First-principles data

crystal & case & method & remark & log10 of the surface reaction rate constant relative to the adsorbed state, k in s⁻¹, T = 250 °C \\
\hline
amorphous SiO$_{2}$ with 4.1 OH/nm² & reaction O-[C4H12NSi]* + Zr(NMe2)4 → O-Zr(NMe2)3* + [C4H12NSi]NMe2 (Zr(NMe2)4 = tetrakis(dimethylamido)zirconium) at a full inhibitor layer of bis(dimethylamino)dimethylsilane (bound by SiMe2(NMe2)2 + H* → SiC4H12N* + C2H7N; 2.1 per nm²), 1.45 nm² surface unit cell, gas-phase pressure of 10 Pa & transition-state theory on ωB97M-V//r²SCAN+rVV10 & not checked against measurements; an unconfirmed saddle; one patch of a glass that a learned potential made; the slab has a lower form; with estimated vibrations & -6.5 \\
amorphous HfO2 with 6.7 OH per nm² & reaction O-H* + Hf(NMe2)4 → O-Hf(NMe2)3* + HNMe2 (Hf(NMe2)4 = tetrakis(dimethylamido)hafnium) at a full inhibitor layer of acetylacetone (enol) (bound by Hacac + OH* → C5H7O2* + H2O; 3.3 per nm²), 1.19 nm² cell, gas at 10 Pa & transition-state theory on HSE06-D3(BJ)//r²SCAN+rVV10 & not checked against measurements; a surface atom is drawn up, over an unknown barrier; from a constrained structure, not a true saddle; one patch of a glass that a learned potential made; the top may be a constrained point on the way into the layer; the true top may be higher; with estimated vibrations & -12.7 \\
a-Si$_{3}$N$_{4}$ slab terminated by NH$_{2}$ (4.3 nm⁻²) and NH (4.3 nm⁻²) & reaction [C5H7O2]* + Mo(NtBu)2(NMe2)2 → NMe2* + [C5H7O2]Mo(NtBu)2(NMe2) (Mo(NtBu)2(NMe2)2 = bis(tert-butylimido)bis(dimethylamido)molybdenum) at a full inhibitor layer of acetylacetone (enol) (bound by Hacac + NH2* → C5H7O2* + NH3; 3.4 per nm²), less one molecule per cell,, 1.16 nm² surface unit cell, gas-phase pressure of 10 Pa & transition-state theory on HSE06-D3(BJ)//r²SCAN+rVV10 & not checked against measurements; crowded by its periodic images; from a constrained structure, not a true saddle; its edge-sharing tetrahedra may be unusually reactive; one patch of a glass that a learned potential made; the slab has a lower form; with estimated vibrations & -35.4 \\